Within rev-vdW-DF2//r2SCAN+rVV10, the reaction Ru(chd)(CO)3 → RuC9H8O3(NH2)* (in which the surface's Si-N bond parts, with what it took from the surface in brackets; Ru(chd)(CO)3 = tricarbonyl(1,3-cyclohexadiene)ruthenium) on NH2/NH-terminated amorphous Si3N4 (4.3 NH2/nm², 4.3 NH/nm²) (1.16 nm² cell) (remark: not checked against measurements; its edge-sharing tetrahedra may be unusually reactive; one patch of a glass that a learned potential made; the slab has a lower form) is found to have a final-state energy with products adsorbed, relative to reactants at infinite separation of -0.44 eV.